{"compound": "e + TiHCl3 → Cl + TiHCl2+ + 2e (dissociative ionization, gas phase)", "method": "ωB97M-V//ωB97X-D3(BJ)", "remark": "not checked against measurements; a ground state's spin is unsure", "minimum energy thermochemically required for the reaction at 0 K [eV]": 12.82}
{"compound": "gas-phase ion-pair process e⁻ + Hf(OH)4 → Hf(OH)3⁺ + OH⁻ + e⁻", "method": "B2GP-PLYP-D3(BJ)//ωB97X-D3(BJ)", "remark": "not checked against measurements", "minimum energy thermochemically required for the reaction at 0 K [eV]": 10.34}
{"compound": "gas-phase dissociative ionization e⁻ + SiH3(OPh) → SiH2(OPh)⁺ + H + 2 e⁻", "method": "B2GP-PLYP-D3(BJ)//ωB97X-D3(BJ)", "remark": "not checked against measurements", "minimum energy thermochemically required for the reaction at 0 K [eV]": 10.81}
{"compound": "the gas-phase ion-pair formation e⁻ + GeF(OH)2 → Ge(OH)2⁺ + F⁻ + e⁻", "method": "B2GP-PLYP-D3(BJ)//ωB97X-D3(BJ)", "remark": "not checked against measurements", "minimum energy thermochemically required for the reaction at 0 K [eV]": 9.42}
{"compound": "the gas-phase dissociative electron attachment e⁻ + Ir(OH) → Ir + OH⁻", "method": "ωB97M-V//ωB97X-D3(BJ)", "remark": "not checked against measurements", "minimum energy thermochemically required for the reaction at 0 K [eV]": 1.65}
{"compound": "gas-phase ion-pair formation e⁻ + AlH(OMe) → Al(OMe)⁺ + H⁻ + e⁻", "method": "r²SCAN-D4//ωB97X-D3(BJ)", "remark": "not checked against measurements", "minimum energy thermochemically required for the reaction at 0 K [eV]": 9.48}
{"compound": "gas-phase dissociative ionization e⁻ + Co(tBu-dad) → Co⁺ + tBu-dad + 2 e⁻", "system": "tBu-dad: 1,4-di-tert-butyl-1,4-diazabutadiene", "method": "PBE0-D3(BJ)//ωB97X-D3(BJ)", "remark": "not checked against measurements; a ground state's spin is unsure", "minimum energy thermochemically required for the reaction at 0 K [eV]": 9.72}
{"compound": "the gas-phase dissociative ionization e⁻ + SiMe2(OMe) → SiMe(OMe) + CH3⁺ + 2 e⁻", "method": "ωB97M-V//ωB97X-D3(BJ)", "remark": "not checked against measurements", "minimum energy thermochemically required for the reaction at 0 K [eV]": 11.81}